According to PBEsol ΔSCF on r2SCAN+rVV10 geometries, a surface Ru atom (bonded to 9 Ru, and to Si of the adsorbate; 1.2 Å below the adsorbate-free surface's top heavy atom) beside intact adsorbed SiCl2 on Ru(0001)-p(2×2)-O (θ = 1/4, hcp sites) (coverage 0.99 per nm²) (remark: its lab check passed, but had no case like this; a bond of the surface opens) has a core-level Ru 3d5/2 binding energy (from the Fermi level, calibrated to one measured line) of 279.70 eV and a core-level Ru 3d5/2 binding-energy shift (relative to the substrate's own line) of -0.29 eV.